Calculated properties

At the r2SCAN meta-GGA level, Rb8K4As3P (Imm2, #44) shows a ΔEf of -0.41 eV atom⁻¹.